Calculated properties

optB86b-vdW predicts that a (001) surface slab of NiAu₂Zn₂ (≈11-Å-thick layer with the outermost Zn substituted by Cu, indices in the ordered crystal's lattice basis) has a calculated band gap E_g of 0.00 eV.
hybrid DFT (HSE06) predicts that the (110) surface of LaNb2O6 (C2/m) (7.3 Å film) has a calculated lowest direct bandgap of 1.922 eV.